Computed values

At the r²SCAN level, Ag5Au5In (P-1) shows a calculated band gap with spin-orbit coupling of 0.00 eV.
According to r²SCAN, ZrNiPt6 (C2/m) has a calculated band gap with spin-orbit coupling of 0.00 eV.
At the r²SCAN level, Pt5Rh2Ni (Fmmm, #69) shows a calculated band gap with spin-orbit coupling of 0.00 eV.
According to HSE, AuRhBaSb2 (P4/nmm, #129) has a calculated band gap with spin-orbit coupling of 0.00 eV.
At the r²SCAN level, Al4WTi5 (P4/mmm, #123) shows a calculated band gap with spin-orbit coupling of 0.00 eV.
At the r²SCAN level, Au6RhHf2 (C2/m, #12) shows a calculated band gap with spin-orbit coupling of 0.00 eV.
At the r2SCAN+rVV10 level, NbWS4 (Pm) shows a calculated band gap with spin-orbit coupling of 0.00 eV.
According to r²SCAN, AuNi4Nb (F-43m, #216) has a calculated band gap with spin-orbit coupling of 0.00 eV.